First-principles data

ordered Mg₀.₈Hg₀.₂S (I4/m), (100) slab
functional: r2SCAN meta-GGA
surface formation energy: 0.52 J/m^2

Ca₃SbN (Pm3̄m), (210) slab
functional: r2SCAN meta-GGA
surface formation energy: 1.10 J/m^2

K2ZrGe2O7 (C2/c), (001) surface
functional: r2SCAN meta-GGA
surface formation energy: 1.04 J/m^2

manganese cobalt boride Mn₂CoB₂ (P4/mbm), (211) slab
functional: r2SCAN meta-GGA
surface formation energy: 2.75 J/m^2

Pt7InSi2 (I4/mmm), (116) surface
functional: r2SCAN meta-GGA
surface formation energy: 1.59 J/m^2

cubic barium stannate, (100) slab
functional: r2SCAN+rVV10
surface formation energy: 1.42 J/m^2

manganese orthogermanate (Mn₂GeO₄) (Pbam), (021) slab
functional: r2SCAN+U
surface formation energy: 1.13 J/m^2

scandium palladium silicide ScPd₂Si₂ (I4/mmm), (101) slab
functional: r2SCAN meta-GGA
surface formation energy: 1.58 J/m^2

intermetallic Ti₂NbAl₅ (I4/mmm), (001) slab
functional: r2SCAN meta-GGA
surface formation energy: 1.84 J/m^2

titanium arsenide Ti₅As₃ (P6₃/mcm), (112̄2) slab
functional: r2SCAN meta-GGA
surface formation energy: 1.43 J/m^2

Tl8S3I2 (C2/m), (20-1) surface
functional: r2SCAN+rVV10
surface formation energy: 0.25 J/m^2

Y4RuGa12 (Im-3m), (111) surface
functional: r2SCAN meta-GGA
surface formation energy: 1.21 J/m^2

scandium manganese gallium germanide Sc₂Mn₁₂GaGe₁₁ (P6̄m2), (101̄2) slab
functional: r2SCAN meta-GGA
surface formation energy: 1.45 J/m^2

Zn2Si2As3P (C2), (001) surface
functional: r2SCAN meta-GGA
surface formation energy: 0.88 J/m^2

ErZnAsO (P4/nmm), (102) surface
functional: r2SCAN meta-GGA
surface formation energy: 0.76 J/m^2

lithium protactinium oxide Li₃PaO₄ (I4/mmm), (100) slab
functional: r2SCAN meta-GGA
surface formation energy: 0.77 J/m^2

Nd2OsSi2 (C2/m), (20-1) surface
functional: r2SCAN+rVV10
surface formation energy: 1.02 J/m^2

iron germanide Fe₆Ge₅ (C2/m), (100) slab
functional: r2SCAN meta-GGA
remark: perhaps lowered by a distortion
surface formation energy: 1.24 J/m^2

alpha'-Sr2SiO4 (Pnma), (001) surface
functional: r2SCAN meta-GGA
surface formation energy: 0.84 J/m^2

intermetallic FeCoAl₂ (P4/mmm), (101) slab
functional: r2SCAN meta-GGA
surface formation energy: 2.37 J/m^2

pyrochlore neodymium zirconate, (331) slab
functional: r2SCAN meta-GGA
surface formation energy: 1.29 J/m^2

antiperovskite Fe3SnC (Pm-3m), (310) surface
functional: r2SCAN meta-GGA
surface formation energy: 1.49 J/m^2

SrLa2O4 (Fd-3m), (100) surface
functional: r2SCAN meta-GGA
surface formation energy: 0.83 J/m^2

intermetallic FeIr₄ (I4/m), (231) slab
functional: r2SCAN meta-GGA
surface formation energy: 2.72 J/m^2